Computed values

We ran HSE06 on La8O8NS2F (space group P2/m) and found that its calculated electronic band gap is 3.25 eV.